Computed values

Formula & Symmetry & Case & Method & Result & lab value \\
\hline
CuAu-type In$_{0.5}$Ga$_{0.5}$As & - & - & MACE-MPA-0 (machine-learned potential) & V/N 26.8 Å³ per atom & - \\
WO3 & P-421m & -1.5% biaxial strain in the (001) plane & PBE & calculated E$_g$^dir 0.983 eV & unstrained WO3 (P21/c): smallest direct gap = 3.5 eV (direct optical gap, photoelectrochemical) \\